Computed values

According to PBEsol, the (001) surface of AuInTe2 (I-42m) (6.9 Å film) has a calculated smallest direct gap of 1.805 eV.

At the mBJ level, a neutral H interstitial in post-perovskite NaZnF3 (Cmcm) (30-atom cell) shows a largest spin moment on one atom of 0.331 μB.